Simulation summary

TaMoS₄ (space group P-6m2), (0001) biaxial strain, ε = +1% by PBE+D3(BJ) → lattice constant a 3.260 Å, lattice constant c 11.98 Å, density 6.101 g/cm³, mean distance to the nearest neighbour 2.441 Å, shortest distance from Mo to its first shell of neighbours 2.424 Å, longest distance from Mo to its first shell of neighbours 2.424 Å
Ir₂Ni₂GeSi (space group P-6m2) by PBE → density 13.02 g/cm³, mean distance to the nearest neighbour 2.442 Å, lattice constant a 4.020 Å, lattice constant c 5.488 Å, mean distance from the Ir site to its 14 nearest neighbours 2.703 Å
germanium carbide (space group R-3m) by PBE → volume 13 Å³ per atom
Sn₃Zn₂O₅ (space group I4/mmm) by MACE-MPA-0 (machine-learned potential) → volume 16 Å³ per atom
zinc blende cobalt mononitride, -1.2% uniaxial strain parallel to [111] by r²SCAN → density of states within about 0.2 eV of the Fermi level 0.717 states/eV per atom, mean Fermi velocity 5.015 10⁵ m/s, energy relative to the unstrained cell 0.722 meV/atom, uniaxial stress, positive in tension -2.135 GPa
SrNi₂As₂ (space group I4/mmm) by PBE → density of states within about 0.2 eV of the Fermi level 0.638 states/eV per atom
Li₂TaNbO₆ (space group P4/mmm) by PBEsol → lowest optical phonon at the zone centre (negative if imaginary) -233.3 cm⁻¹, mean electronic relative permittivity 5.721, long-wavelength refractive index (mean over directions) 2.392, birefringence (extraordinary less ordinary index) 0.000
PtPdSi2 (space group Pmn21), +1.6% biaxial strain in the (001) plane by PET-OMat-S (machine-learned potential) → energy relative to the unstrained cell 5.691 meV/atom, mean in-plane stress, positive in tension 3.620 GPa
B2 ruthenium monosilicide by PBE → bulk modulus 253 GPa
Li₂HOCl (space group Pnma) by PBEsol → lattice constant a 9.648 Å, lattice constant b 5.410 Å, lattice constant c 5.544 Å, density 1.523 g/cm³, mean distance to the nearest neighbour 1.612 Å, shortest distance from Li to its first shell of neighbours 1.921 Å
alpha-Ta5Si3 (space group I4/mcm), -3% biaxial strain in the (110) plane, other dimensions held by PBE → mean distance to the nearest neighbour 2.519 Å, shortest distance from Ta to its first shell of neighbours 2.511 Å, longest distance from Ta to its first shell of neighbours 3.133 Å
Mg₄Zn₃O₇ (space group R-3m) by LDA → hole mass (harmonic mean over directions) 1.186 m_e